[r2SCAN+rVV10] α-cristobalite SiO2(101) with 4.9 single Si-OH groups per nm², reaction O-Co(iPr-amd)* + HCOOH → O-Co(O2CH)* + HiPr-amd (co-reactant's ligand exchange; following O-H* + Co(iPr-amd)2 → O-Co(iPr-amd)* + HiPr-amd; the grafted Co is bonded to one O and one OH of the surface; iPr-amd = N,N'-diisopropylacetamidinato), 1.63 nm² surface cell (remark: the reference surface isn't in its lowest form; the reference surface relaxed to a lower form): transition-state Bader charge of the reacting Co atom = 1.31 e, transition-state Bader charge of the reacting H atom = 0.61 e